solid Co(C15H27Si)(C6H10) (C15H27Si has SMILES Cc1c(C)c([Si](C)(C)C(C)(C)C)[c-](C)c1C, C6H10 has SMILES C=C(C)C(=C)C) (molecular crystal, space group P-1, 2 formula units per primitive cell, hypothetical packing copied from the Rh analogue) was studied in rev-vdW-DF2, where its mean Co-C bond length equals 2.031 Å, its shortest intermolecular C-H contact equals 2.73 Å, its shortest intermolecular H-H contact equals 2.17 Å and its shortest intermolecular C-C contact equals 3.64 Å.